DFT results

Lu2CS (R-3m) was studied in PET-MAD-S 1.6 (machine-learned potential), where its shear modulus (Hill average) equals 94.94 GPa, its Young's modulus (Hill average) equals 222.9 GPa, its elastic constant C11 equals 242.4 GPa, its elastic constant C12 equals 49.21 GPa, its elastic constant C13 equals 55.69 GPa and its elastic constant C33 equals 220.4 GPa.

hexagonal HfN (P63/mmc, No. 194) (uniaxial strain ∥ [0001]: -0.75%) was studied in HISS (remark: doubtful), where its mean Fermi velocity equals 8.643 10⁵ m/s.

Within r²SCAN, tetragonal In4N2AsSb (P-4m2, No. 115) (uniaxially strained by +1.5% along [100], zero transverse strain) is found to have a density of states within about 0.2 eV of the Fermi level of 0.234 states/eV per atom, an energy relative to the unstrained cell of 1.366 meV/atom and a uniaxial stress, positive in tension of 1.506 GPa.

Within v2-sregTM, monoclinic Mn2Pd2Ni3 (C2/m, No. 12) is found to have a density of states within about 0.2 eV of the Fermi level of 0.687 states/eV per atom, a spin polarisation near the Fermi level of -47.41 % and a largest spin moment on one atom of 3.601 μB.

Within LDA, tetragonal PtAgIr6 (P4/mmm, No. 123) (remark: doubtful: it includes the strain energy of another functional's geometry) is found to have a formation energy of 0.28 eV per atom.

Within r²SCAN, α-alane (AlH3) (at 10 GPa) is found to have a hole mass (harmonic mean over directions) of 1.006 m_e.

Within PBEsol+DMFT, trigonal Fe3Al2Si (P-3m1, No. 164) (+2% biaxial strain parallel to (0001)) is found to have a largest lasting moment of a d shell in the paramagnet of 0.361 μB, a largest instantaneous moment of a d shell of 1.657 μB and a mass enhancement of the quasiparticles of 1.490.

Within HSE, CoCu3 (Pm-3m) is found to have a formation energy of 0.00 eV per atom.